formula	space group	theory	effective mass of electrons [m₀]
Ag₃AsS₄	Pmn2₁	DFT-LDA	0.11